Calculated properties

We ran rVV10 on C10H12O8 in No. 2 (under 4 GPa) (remark: doubtful: the cell isn't fully relaxed) and found that its conduction-band effective mass is 3.71 m₀.